Fe_{Hf} in baddeleyite-type HfO2 (μ_tot(q = 0) = 4 μB, μ_tot(q = -1) = 5 μB) was studied in r²SCAN (remark: the spin is unsure; such values missed their lab check), where its effective phonon energy ħΩ in charge state 0, along the 0/-1 configuration coordinate equals 31 meV, its Franck–Condon energy EFC in final charge state -1, from the ground-state geometry of initial charge state 0 equals 1.11 eV, its Huang–Rhys factor S for relaxation in charge state -1 from the geometry of charge state 0 equals 31, its effective phonon energy ħΩ in charge state -1, along the 0/-1 configuration coordinate equals 31 meV and its 0 K emission peak width (FWHM) for capture of a CBM electron by the 0 charge state equals 0.56 eV.